DFT results

r2SCAN+D3(BJ) gives CH₈N₄O₄Te [P-1] ((100) plane strained biaxially by -2%) a computed lowest direct bandgap of 3.485 eV.
rev-vdW-DF2 gives TiSn₃S₈ [P3m1] a computed lowest direct bandgap of 0.611 eV.
r2SCAN0 gives KInI₃ [R3] a computed lowest direct bandgap of 2.693 eV.
MS-PBEl gives Hf₂Sn₃S₁₀ [C2/m] (in the Hf₂Sn₃Se₁₀ lattice) a computed lowest direct bandgap of 0.929 eV.
HSE gives MgZn₆S₆Se [R3m] (at p = 1 GPa) a computed lowest direct bandgap of 2.807 eV.
r2SCAN0 predicts that Ti3ZrS8 [R-3m] has a computed lowest direct bandgap of 1.638 eV.
mBJ gives beta-Y2Si2O7 [C2/m] a computed lowest direct bandgap of 6.937 eV.
LDA gives Te₂I [C2/m] a computed lowest direct bandgap of 0.621 eV.
TASK gives Sr₂CdO₃ [I4/mmm] a computed lowest direct bandgap of 3.055 eV.
GGA-PBEsol predicts that pre-perovskite PbTiO₃ [I4/m] (-1.2% [001] uniaxial strain) has a computed lowest direct bandgap of 2.243 eV.
evGW0@PBEsol predicts that V₂MoO₈ [Cmm2] (+1.5% [100] uniaxial strain) (remark: doubtful: differences from other cells or methods may come from unequal k-meshes, smearings or other settings) has a computed lowest direct bandgap of 2.852 eV.
HSE predicts that In₅AlAs₂P₄ [P1] ((010) plane strained biaxially by -0.5%) has a computed lowest direct bandgap of 1.547 eV, a hole conductivity effective mass (directional harmonic mean) of 0.236 m0, an E_strained − E_unstrained of 0.484 meV atom⁻¹ and a mean in-plane stress (negative in compression) of -0.601 GPa.
HSEsol predicts that GaAl₅As₄Sb₂ [P3m1] has a computed lowest direct bandgap of 0.543 eV.
HISS gives ZrMnCoSn [F-43m] a computed lowest direct bandgap of 2.012 eV, an isotropic shear modulus μ (Hill approximation) of 132.2 GPa, a Young's modulus (Voigt–Reuss–Hill average) of 321.2 GPa, an elastic stiffness coefficient c11 of 355.4 GPa, an elastic stiffness coefficient c12 of 104.0 GPa and an elastic stiffness coefficient c44 of 136.7 GPa.
HSE gives Al₆Sn₅ [R-3c] a computed lowest direct bandgap of 0.557 eV and a hole conductivity effective mass (directional harmonic mean) of 0.098 m0.
evGW0@r2SCAN predicts that scheelite-type BaWO₄ (-3.6% [001] uniaxial strain) has a computed lowest direct bandgap of 7.543 eV.
TASK predicts that Sr₂CaCl₆ [Immm] has a computed lowest direct bandgap of 7.193 eV.
GW (G0W0@PBE) gives antifluorite Mg₂Si (+0.8% [111] uniaxial strain) a computed lowest direct bandgap of 2.320 eV. When unstrained Mg2Si (Fm-3m) is measured, the smallest direct gap is 2.17 eV.
DD-PBE0 predicts that Sr4CaS5 [I4/mmm] has a computed lowest direct bandgap of 3.916 eV.
r2SCAN+D3(BJ) gives CH₇N₇O₄ [Pc] (+1.5% biaxial strain in (001), no Poisson relaxation) a computed lowest direct bandgap of 2.839 eV.
r²SCAN gives RbKCdO₂ [I4mm] ((001) plane strained biaxially by +1.5%) a computed lowest direct bandgap of 2.001 eV.
vdW-DF-cx gives Mg₂AgAlTe₄ [I-42m] ((100) plane strained biaxially by -0.5%) a computed lowest direct bandgap of 1.875 eV.
BEEF-vdW predicts that FrAgCu2S2 [C2/m] has a computed lowest direct bandgap of 2.135 eV.
HSE predicts that AgNCO [R3m] (in the NaNCO lattice) has a computed lowest direct bandgap of 3.369 eV and a hole conductivity effective mass (directional harmonic mean) of 1.100 m0.